Simulation summary

r²SCAN+rVV10 run on tetragonal LaNiSi (P4/nmm) finished: enthalpy of formation = -0.7 eV/atom
r2SCAN run on hexagonal GeLaNi (P-6m2) finished: enthalpy of formation = -0.7 eV/atom
r²SCAN+rVV10 run on orthorhombic Ac2InRu (Pmmn) finished: enthalpy of formation = -0.3 eV/atom
r²SCAN+rVV10 run on rhombohedral Ba11F4Te9 (R-3m) finished: enthalpy of formation = -2.5 eV/atom
r²SCAN+rVV10 run on tetragonal Br6K2Sn (P4/mnc) finished: enthalpy of formation = -1.4 eV/atom [experiment: Br6K2Sn (phase not stated): formation enthalpy = -1218 kJ/mol, or -1.4026 eV/atom (298 K)]
r2SCAN run on Cs3MgH5 (P4/mmm) finished: enthalpy of formation = -0.3 eV/atom
r²SCAN+rVV10 run on MnBr2 (P-3m1) finished: enthalpy of formation = -1.2 eV/atom [experiment: formation enthalpy = -379 kJ/mol (trigonal, 298 K)]
r2SCAN run on orthorhombic BaO2 (Pnma) finished: enthalpy of formation = -2.1 eV/atom [experiment: BaO2 (I4/mmm): formation enthalpy = -630.1 kJ/mol (298 K)]
r2SCAN run on orthorhombic IrRhV2 (Amm2) finished: enthalpy of formation = -0.5 eV/atom
vdW-DF-cx run on rhombohedral CsIRb (R3m) finished: enthalpy of formation = -1.0 eV/atom
r²SCAN+rVV10 run on triclinic GaISe3Zn2 (P1) finished: enthalpy of formation = -0.7 eV/atom
r²SCAN+rVV10 run on orthorhombic BiPtSb (Pca2_1) finished: enthalpy of formation = -0.4 eV/atom
r2SCAN run on trigonal CGa2Hf2 (P-3m1) finished: enthalpy of formation = -0.7 eV/atom
r2SCAN run on LaRuGe (Cmcm) finished: enthalpy of formation = -0.7 eV/atom
r2SCAN run on tetragonal AlCu2 (I4/mmm) finished: enthalpy of formation = -0.2 eV/atom [experiment: AlCu2 (γ): formation enthalpy = -68.9 kJ/mol]
LDA run on SrCaZnF6 (Cmc21) finished: enthalpy of formation = -3.6 eV/atom
r2SCAN run on tetragonal Rh2Si2Y (I4/mmm) finished: enthalpy of formation = -1.2 eV/atom
r2SCAN run on monoclinic Gd2O3 (C2/m) finished: enthalpy of formation = -3.7 eV/atom [experiment: formation enthalpy = -433.9 kcal/mol, or -3.763 eV/atom (B form, 298 K)]
r2SCAN run on orthorhombic GaNi2Y2 (Immm) finished: enthalpy of formation = -0.6 eV/atom
r2SCAN run on orthorhombic PtY2 (Pnma) finished: enthalpy of formation = -1.0 eV/atom
r2SCAN run on trigonal BrGaY2 (P-3m1) finished: enthalpy of formation = -0.9 eV/atom
r2SCAN run on monoclinic B2PtS2 (P2_1/c) finished: enthalpy of formation = -0.1 eV/atom
r²SCAN+rVV10 run on inverse perovskite Ba3NPb finished: enthalpy of formation = -0.7 eV/atom
r2SCAN run on orthorhombic Ca2O4Sn (Pbam) finished: enthalpy of formation = -2.7 eV/atom